First-principles data

## bare Cu(100), surface Cu atom (bonded to 8 Cu, and to Si of the adsorbate; 0.1 Å above the adsorbate-free surface's top heavy atom; one of 2 alike) beside the adsorbed product of the step SiMe3(NMe2) → SiMe3* + NMe2*, coverage 0.99 per nm²
RPBE ΔSCF on r²SCAN+rVV10 geometries results
remark: its lab check passed, but had no case like this; the product may have lower forms
core-level Cu 2p3/2 binding energy (from the Fermi level, calibrated to one measured line): 932.69 eV
core-level Cu 2p3/2 binding-energy shift (relative to the substrate's own line): -0.12 eV